First-principles data

Compound; Case; Functional; Remark; Substrate-clamped piezoelectric constant d33,f in the out-of-plane direction [pm/V]
wurtzite-structure GaN containing 16.7 at.% calcium and 16.7 at.% silicon relative to total cations; (0001) thin film under -2% biaxial strain, one quasirandom Ga32Ca8Si8N48 supercell, monodomain state; r2SCAN+rVV10; "this method missed its lab check; functionals disagree widely"; 1.19